{"formula": "a free-standing (101) film of 6 cation layers cut from tetragonal (P42/nmc) Hf0.5Zr0.5O2", "case": "indexed on a 3.6 × 3.6 × 5.2 Å cell, Hf and Zr in alternate planes, with 2 H2O taken up on each face, doped with 1 Sr for Hf and 1 O vacancy per 45 Å² cell, dopants in the outermost cation layer at the face with the higher vacuum level before doping", "xc": "r2SCAN+rVV10", "remark": "not checked against measurements", "effective coordination number averaged over Sr sites": 6.8, "average bond length d_avg at the Sr site [Å]": 2.487, "average Bader charge of Sr [e]": 1.63, "minimum distance between Sr and the oxygen vacancy [Å]": 1.72, "average change in host bond vectors far from the dopant sites [Å]": 0.01}